Simulation summary

Al7BN8 (Cm), interstitial Ni, an ordered alloy by DFT (r2SCAN) => Ni–N nearest-neighbour bond length for charge +4 1.89 Å, Ni–N nearest-neighbour bond length for charge +2 1.82 Å, Ni–B nearest-neighbour bond length for charge +1 1.84 Å, Ni–B nearest-neighbour bond length for charge 0 1.79 Å, Ni–B nearest-neighbour bond length for charge -1 1.86 Å, Ni–B nearest-neighbour bond length for charge -2 1.92 Å